Calculated properties

Crystal & Space group & Functional & Remark & Result \\
\hline
Ba2LaAg5Se6 & C2/m & r2SCAN+SOC & - & undoped Seebeck coefficient (900 K) -339 μV/K \\
silver indium ditelluride & Pna21 & r2SCAN+SOC & The undoped crystal's own electrons and holes change the coefficient by 10 μV/K or more up to 10¹⁸ per cm³ at 600 K and up to 10¹⁹ at 900 K, and the second set's often at heavier doping and lower temperature too. Those values, of which some even have their sign reversed, hang on the gap, and on giving electrons and holes the same relaxation time. r2SCAN usually makes a gap too narrow. HSE06 gives these bands a gap of 0.85 eV & undoped Seebeck coefficient (300 K) -629 μV/K; undoped Seebeck coefficient (600 K) -325 μV/K; undoped Seebeck coefficient (900 K) -217 μV/K \\